Formula, Symmetry, System, Functional, Remark, Result
α-quartz SiO₂, -, "lithium-tin pair (Liᵢ–Sn_Si), minimum-energy configuration at every charge state", HSE, the supercell may bias an open shell's anisotropy; it may have changed its form; not checked against measurements, ε(+1/0) − E_VBM at +2% biaxial (001) strain 4.445 eV
hexagonal La2O3, P-3m1, "N on O's site next to Zr on La's site, in its lowest form at each charge", HSE, its two charges lie on unlike sites or axes; it may have changed its form; not checked against measurements, ε(0/-2) − E_VBM at +2% biaxial (001) strain 4.706 eV
wurtzite GaN, P63mc, "F on N's site next to Sc on Ga's site, in its lowest form at each charge", HSE, it may have changed its form; not checked against measurements, ε(+2/0) − E_VBM at +2% biaxial (001) strain 2.538 eV